Calculated properties

Crystal & Symmetry & Case & Method & Remark & Result \\
\hline
LuNi$_4$P$_2$ & No. 136 & - & DFT (r2SCAN) & - & density of states within about 0.4 eV of the Fermi level 0.648 states/eV per atom \\
InSn & No. 221 & - & PBE+D3 & doubtful & density of states within about 0.4 eV of the Fermi level 0.558 states/eV per atom; energy of mixing from In and Sn in the Im-3m structure -5.402 meV/atom \\
Ag$_4$Al & No. 166 & - & r2SCAN+D3(BJ) & - & density of states within about 0.4 eV of the Fermi level 0.271 states/eV per atom \\
MoRu$_2$Co & No. 123 & neutral Mo vacancy, 32-atom cell & vdW-DF-cx & - & density of states within about 0.4 eV of the Fermi level 1.098 states/eV per atom \\
Sc$_2$AlCu & No. 123 & - & PW91 & - & density of states within about 0.4 eV of the Fermi level 0.825 states/eV per atom \\
Hf$_5$ZrN$_6$ & No. 12 & - & DFT (r2SCAN) & - & density of states within about 0.4 eV of the Fermi level 0.306 states/eV per atom \\
AuInSb & No. 38 & - & DFT (r2SCAN) & - & density of states within about 0.4 eV of the Fermi level 0.361 states/eV per atom \\
CsCl-type ScAl & - & substitutional Ni on the Sc site, 1 in 16 & DFT (r2SCAN) & - & density of states within about 0.4 eV of the Fermi level 0.465 states/eV per atom \\